Calculated properties

Q: What does DFT (PBEsol) give for Mg₂Sc₂Ir₄B (I4/mmm)?
A: The DOS within ~0.2 eV of EF is 0.299 states/eV per atom, the shear modulus (VRH average) is 55.25 GPa, the modulus of elasticity (Hill average) is 149.0 GPa, the elastic stiffness constant C11 is 292.5 GPa, the elastic stiffness constant C12 is 75.39 GPa and the elastic stiffness constant C13 is 124.6 GPa.

Q: What does r2SCAN meta-GGA give for an As_S center (5-fold site) in Y₂OS₂ (P2₁/c) (site fraction 1/16)?
A: The cell parameter a is 8.358 Å, the b is 6.930 Å, the lattice parameter c is 6.819 Å, the mean distance between the dopant and its 5 nearest neighbours is 2.896 Å and the relative change in volume per atom is 0.915 %.

Task: estimate the MS-B86bl result for a freestanding sheet of ZrTeS₄ (C2/m) (5L) (remark: doubtful).
Answer: electron effective mass m* 0.24 m0

Task: estimate the optB88-vdW result for an In_Mg center in MgRh₂ (Fd3̄m) (site fraction 1/8) (remark: doubtful: it includes the strain energy of another functional's geometry).
Answer: energy of substitution 0.34 eV